Simulation summary

| Compound | Case | Theory | Remark | Result |
|---|---|---|---|---|
| amorphous SiO2 with a methylated surface, used as a model of SiOCH, having 2.8 Si-CH3 and 1.4 OH per square nanometer | reaction [C2H3O2]* + Ru(dmbd)(CO)3 → [C2H3O2]Ru(dmbd)(CO)2* + CO (Ru(dmbd)(CO)3 = tricarbonyl(2,3-dimethylbutadiene)ruthenium) at a full inhibitor layer of acetic acid (bound by AcOH + OH* → C2H3O2* + H2O; 0.7 per nm²), 10 Pa gas pressure, 1.45 nm² cell | transition-state theory on rev-vdW-DF2//r2SCAN+rVV10 | not checked against measurements; from a constrained structure, not a true saddle; one patch of a glass that a learned potential made; the slab may have a lower form; with estimated vibrations | log10 of net reaction events per site per second at 150 °C, disregarding competing reactions -19.2; log10 of net reaction events per site per second at 250 °C, disregarding competing reactions -16.0; log10 of net reaction events per site per second at 350 °C, disregarding competing reactions -13.9 |
| amorphous Al2O3 with 7.2 OH per nm² | reaction O-H* + HfCl4 → O-HfCl3* + HCl at a full inhibitor layer of aniline (bound by aniline + OH* → C6H6N* + H2O; 4.5 per nm²), less one molecule per cell,, 1.11 nm² cell, gas at 10 Pa | transition-state theory on rev-vdW-DF2//r2SCAN+rVV10 | not checked against measurements; a higher saddle may lie on the way; from a constrained structure, not a true saddle; one patch of a glass that a learned potential made; the slab has a lower form; with estimated vibrations | log10 of net reaction events per site per second at 150 °C, disregarding competing reactions 1.0; log10 of net reaction events per site per second at 250 °C, disregarding competing reactions 0.9; log10 of net reaction events per site per second at 350 °C, disregarding competing reactions 0.7 |
| Mo(110) with a (2×1) overlayer of 0.5 ML O in threefold hollow sites | reaction Hf(NMe2)4 → Hf(NMe2)3* + NMe2* (Hf(NMe2)4 = tetrakis(dimethylamido)hafnium), 10 Pa gas pressure, 1.12 nm² cell | transition-state theory on rev-vdW-DF2//r2SCAN+rVV10 | this method missed its lab check on sticking probabilities; from a constrained structure, not a true saddle; the adsorbed molecule has a nearly broken bond; with estimated vibrations | log10 of net reaction events per site per second at 150 °C, disregarding competing reactions -24.7; log10 of net reaction events per site per second at 250 °C, disregarding competing reactions -17.5; log10 of net reaction events per site per second at 350 °C, disregarding competing reactions -12.7; log10 of net reaction events per site per second at 450 °C, disregarding competing reactions -10.8 |
| a-HfO2 slab with 6.7 surface OH per nm² | reaction O-[C3H9Si]* + Hf(NMe2)4 → O-Hf(NMe2)3* + [C3H9Si]NMe2 (Hf(NMe2)4 = tetrakis(dimethylamido)hafnium) at a full inhibitor layer of chlorotrimethylsilane (bound by SiMe3Cl + H* → SiC3H9* + HCl; 2.5 per nm²), 10 Pa gas pressure, 1.19 nm² cell | transition-state theory on optB88-vdW//r2SCAN+rVV10 | not checked against measurements; an unconfirmed saddle; one patch of a glass that a learned potential made; other bonds change too; with estimated vibrations | log10 of net reaction events per site per second at 150 °C, disregarding competing reactions -17.3; log10 of net reaction events per site per second at 250 °C, disregarding competing reactions -15.5; log10 of net reaction events per site per second at 350 °C, disregarding competing reactions -14.3 |
| clean Cu(111) | reaction [C6H4N3]* + Ru(EtCp)2 → EtCp* + [C6H4N3]Ru(EtCp)* (Ru(EtCp)2 = bis(ethylcyclopentadienyl)ruthenium) at a full inhibitor layer of benzotriazole (bound by benzotriazole → C6H4N3* + ½ H2; 4.7 per nm²), 10 Pa gas pressure, 1.48 nm² cell | transition-state theory on r2SCAN+rVV10 | not checked against measurements; a surface atom is drawn up, over an unknown barrier; from a constrained structure, not a true saddle; the final products' energy is unknown; with estimated vibrations | log10 of net reaction events per site per second at 150 °C, disregarding competing reactions -69.4; log10 of net reaction events per site per second at 250 °C, disregarding competing reactions -56.3; log10 of net reaction events per site per second at 350 °C, disregarding competing reactions -47.3 |
| a-Si3N4 with an areal density of 4.3 per nm² for NH2 and 4.3 per nm² for NH | reaction N-H* + Hf(NMe2)4 → N-Hf(NMe2)3* + HNMe2 (Hf(NMe2)4 = tetrakis(dimethylamido)hafnium) at a full inhibitor layer of hexafluoroacetylacetone (enol) (bound by Hhfac + NH2* → C5HO2F6* + NH3; 1.7 per nm²), less one molecule per cell,, 10 Pa gas pressure, 1.16 nm² cell | transition-state theory on r2SCAN+rVV10 | not checked against measurements; its edge-sharing tetrahedra may be unusually reactive; one patch of a glass that a learned potential made; the slab has a lower form; with estimated vibrations | log10 of net reaction events per site per second at 150 °C, disregarding competing reactions 1.6; log10 of net reaction events per site per second at 250 °C, disregarding competing reactions 0.4; log10 of net reaction events per site per second at 350 °C, disregarding competing reactions -0.4 |
| clean W(110) | reaction [C5HF6O2]* + Mo(CO)6 → [C5HF6O2]Mo(CO)5* + CO at a full inhibitor layer of hexafluoroacetylacetone (enol) (bound by Hhfac → C5HO2F6* + ½ H2; 2.0 per nm²), 10 Pa gas pressure, 1.48 nm² cell | transition-state theory on r2SCAN+rVV10 | not checked against measurements; from a constrained structure, not a true saddle; other bonds change too; the top may be a constrained point on the way into the layer; with estimated vibrations | log10 of net reaction events per site per second at 150 °C, disregarding competing reactions -2.2; log10 of net reaction events per site per second at 250 °C, disregarding competing reactions -2.2; log10 of net reaction events per site per second at 350 °C, disregarding competing reactions -2.2 |
| a-TiO2 slab with 4.1 surface OH per nm² | reaction O-H* + Ru(chd)(CO)3 → O-Ru(CO)3(chd·H)* (Ru(chd)(CO)3 = tricarbonyl(1,3-cyclohexadiene)ruthenium), 10 Pa gas pressure, 1.46 nm² cell | transition-state theory on ωB97M-V//r2SCAN+rVV10 | r2SCAN+rVV10 missed its lab check on sticking probabilities; one patch of a glass that a learned potential made; the product can fall back, so it assumes a further step that takes 1 s | log10 of net reaction events per site per second at 150 °C, disregarding competing reactions -4.7; log10 of net reaction events per site per second at 250 °C, disregarding competing reactions -6.8; log10 of net reaction events per site per second at 350 °C, disregarding competing reactions -8.2; log10 of net reaction events per site per second at 450 °C, disregarding competing reactions -9.2 |
| clean TiSi2(001) with the C54 structure | reaction MoOF4 → MoOF3* + F*, 10 Pa gas pressure, 1.57 nm² cell | transition-state theory on rev-vdW-DF2//r2SCAN+rVV10 | this method missed its lab check on sticking probabilities; a lower, reacted state exists; an upper limit; its electronic state is in doubt; no saddle was found; other bonds change too; the slab has a lower form | log10 of net reaction events per site per second at 150 °C, disregarding competing reactions 4.3; log10 of net reaction events per site per second at 250 °C, disregarding competing reactions 4.2; log10 of net reaction events per site per second at 350 °C, disregarding competing reactions 4.2; log10 of net reaction events per site per second at 450 °C, disregarding competing reactions 4.2 |
| clean Ru(0001) | reaction [C2H3O2]* + Ru(EtCp)(NC4H4) → EtCp* + [C2H3O2]Ru(NC4H4)* (Ru(EtCp)(NC4H4) = (ethylcyclopentadienyl)(pyrrolyl)ruthenium) at a full inhibitor layer of acetic acid (bound by AcOH → C2H3O2* + ½ H2; 7.6 per nm²), less one molecule per cell,, 10 Pa gas pressure, 1.57 nm² cell | transition-state theory on rev-vdW-DF2//r2SCAN+rVV10 | not checked against measurements; from a constrained structure, not a true saddle; the final products' energy is unknown; with estimated vibrations | log10 of net reaction events per site per second at 150 °C, disregarding competing reactions -56.5; log10 of net reaction events per site per second at 250 °C, disregarding competing reactions -45.9; log10 of net reaction events per site per second at 350 °C, disregarding competing reactions -38.7 |
| clean Co(0001) | reaction Ti(NMe2)4 → C8H23N4Ti* + H* (by C-H scission; Ti(NMe2)4 = tetrakis(dimethylamido)titanium), 10 Pa gas pressure, 0.84 nm² cell | transition-state theory on rev-vdW-DF2//r2SCAN+rVV10 | this method missed its lab check on sticking probabilities; assumes that the H is carried off; crowded by its periodic images; with estimated vibrations | log10 of net reaction events per site per second at 150 °C, disregarding competing reactions 4.2; log10 of net reaction events per site per second at 250 °C, disregarding competing reactions 4.2; log10 of net reaction events per site per second at 350 °C, disregarding competing reactions 4.1; log10 of net reaction events per site per second at 450 °C, disregarding competing reactions 3.7 |
| bare TiN(100) slab | reaction [C5H4N]* + Ru(chd)(CO)3 → [C5H4N]Ru(chd)(CO)2* + CO (Ru(chd)(CO)3 = tricarbonyl(1,3-cyclohexadiene)ruthenium) at a full inhibitor layer of pyridine (bound by pyridine → C5H4N* + ½ H2; 4.5 per nm²), 10 Pa gas pressure, 1.78 nm² cell | transition-state theory on optB88-vdW//r2SCAN+rVV10 | not checked against measurements; from a constrained structure, not a true saddle; its electronic state is in doubt; the final products' energy is unknown; with estimated vibrations | log10 of net reaction events per site per second at 150 °C, disregarding competing reactions -72.2; log10 of net reaction events per site per second at 250 °C, disregarding competing reactions -58.9; log10 of net reaction events per site per second at 350 °C, disregarding competing reactions -49.9 |
| Si(100)-(2×1), with one OH and one H on each dimer, and every OH on the same side of the row | reaction Si-H* + Ru(EtCp)2 → Si-Ru(EtCp)* + EtCpH (Ru(EtCp)2 = bis(ethylcyclopentadienyl)ruthenium) at a full inhibitor layer of (dimethylamino)trimethylsilane (bound by SiMe3(NMe2) + H* → SiC3H9* + C2H7N; 3.4 per nm²), less one molecule per cell,, 1.18 nm² cell, gas at 10 Pa | transition-state theory on HSE06-D3(BJ)//r2SCAN+rVV10 | not checked against measurements; with estimated vibrations | log10 of net reaction events per site per second at 150 °C, disregarding competing reactions -35.4; log10 of net reaction events per site per second at 250 °C, disregarding competing reactions -29.3; log10 of net reaction events per site per second at 350 °C, disregarding competing reactions -25.1 |
| amorphous WO3 with 4.1 OH per nm² (a model of tungsten's native oxide) | reaction HfCp(OMe)3 → Hf(C5H5)(OMe)2* + OMe* (HfCp(OMe)3 = (cyclopentadienyl)trimethoxohafnium), 1.46 nm² cell, gas at 10 Pa | transition-state theory on HSE06-D3(BJ)//r2SCAN+rVV10 | r2SCAN+rVV10 missed its lab check on sticking probabilities; a lower path may exist; a structure isn't fully relaxed; one patch of a glass that a learned potential made; other bonds change too; the adsorbed molecule has a nearly broken bond; the product can fall back, so it assumes a further step that takes 1 s; with estimated vibrations | log10 of net reaction events per site per second at 150 °C, disregarding competing reactions -3.1; log10 of net reaction events per site per second at 250 °C, disregarding competing reactions -6.0; log10 of net reaction events per site per second at 350 °C, disregarding competing reactions -8.1; log10 of net reaction events per site per second at 450 °C, disregarding competing reactions -9.6 |
| 4H-SiC(0001), with one H on each top Si atom | reaction Si-H* + MoOCl4 → Si-MoOCl3* + HCl, 0.98 nm² cell, gas at 10 Pa | transition-state theory on rev-vdW-DF2//r2SCAN+rVV10 | this method missed its lab check on sticking probabilities; a lower path may exist; a spin crossing wasn't calculated; a structure isn't fully relaxed; an electron probably moves on adsorption; on the hexagonally stacked one of this polytype's two terraces; the product isn't quite the equation's; with estimated vibrations | log10 of net reaction events per site per second at 150 °C, disregarding competing reactions -26.6; log10 of net reaction events per site per second at 250 °C, disregarding competing reactions -21.7; log10 of net reaction events per site per second at 350 °C, disregarding competing reactions -18.3; log10 of net reaction events per site per second at 450 °C, disregarding competing reactions -15.9 |
| a-Ta2O5 slab with 4.7 surface OH per nm² | reaction HfCp(OMe)3 → HfC8H14O3(H)* (in which the surface's O-H bond parts, with what it took from the surface in brackets; HfCp(OMe)3 = (cyclopentadienyl)trimethoxohafnium), 10 Pa gas pressure, 1.27 nm² cell | transition-state theory on HSE06-D3(BJ)//r2SCAN+rVV10 | r2SCAN+rVV10 missed its lab check on sticking probabilities; from a constrained structure, not a true saddle; includes a rearrangement of the surface; one patch of a glass that a learned potential made; the product can fall back, so it assumes a further step that takes 1 s; the slab has a lower form; with estimated vibrations | log10 of net reaction events per site per second at 150 °C, disregarding competing reactions 3.1; log10 of net reaction events per site per second at 250 °C, disregarding competing reactions 2.6; log10 of net reaction events per site per second at 350 °C, disregarding competing reactions -0.2; log10 of net reaction events per site per second at 450 °C, disregarding competing reactions -2.9 |
| amorphous MoO3 with 4.1 OH per nm² (a model of molybdenum's native oxide) | reaction C3H9OSi* + H2 → C3H10OSi + H* at a full inhibitor layer of (dimethylamino)trimethylsilane (bound by SiMe3(NMe2) + H* → SiC3H9* + C2H7N; 2.7 per nm²), 1.46 nm² cell, gas at 10 Pa | transition-state theory on optB88-vdW//r2SCAN+rVV10 | r2SCAN+rVV10 missed its lab check on layers' densities and losses; a higher saddle may lie on the way; one patch of a glass that a learned potential made; the loss may only thin the layer | log10 of net reaction events per site per second at 150 °C, disregarding competing reactions -13.2; log10 of net reaction events per site per second at 250 °C, disregarding competing reactions -10.2; log10 of net reaction events per site per second at 350 °C, disregarding competing reactions -8.2; log10 of net reaction events per site per second at 450 °C, disregarding competing reactions -6.7 |
| hydroxylated monoclinic ZrO2(-111), with 4.5 bridging OH per nm² | reaction Zr(NMe2)4 → Zr(NMe2)3* + NMe2* (Zr(NMe2)4 = tetrakis(dimethylamido)zirconium) at a full inhibitor layer of (dimethylamino)trimethylsilane (bound by SiMe3(NMe2) + H* → SiC3H9* + C2H7N; 3.0 per nm²), 1.33 nm² cell, gas at 10 Pa | transition-state theory on HSE06-D3(BJ)//r2SCAN+rVV10 | not checked against measurements; a higher saddle may lie on the way; from a constrained structure, not a true saddle; other bonds change too; with estimated vibrations | log10 of net reaction events per site per second at 150 °C, disregarding competing reactions -41.1; log10 of net reaction events per site per second at 250 °C, disregarding competing reactions -34.8; log10 of net reaction events per site per second at 350 °C, disregarding competing reactions -30.6 |
| amorphous Si2N2O slab bearing NH2 (1.7 nm⁻²), OH (3.4 nm⁻²) and NH (3.4 nm⁻²) | reaction O-H* + SiH3Cl → O-SiH3* + HCl, 10 Pa gas pressure, 1.18 nm² cell | transition-state theory on optB88-vdW//r2SCAN+rVV10 | r2SCAN+rVV10 missed its lab check on sticking probabilities; its edge-sharing tetrahedra may be unusually reactive; one patch of a glass that a learned potential made; the slab has a lower form; with estimated vibrations | log10 of net reaction events per site per second at 150 °C, disregarding competing reactions -2.8; log10 of net reaction events per site per second at 250 °C, disregarding competing reactions -2.2; log10 of net reaction events per site per second at 350 °C, disregarding competing reactions -1.8; log10 of net reaction events per site per second at 450 °C, disregarding competing reactions -1.5 |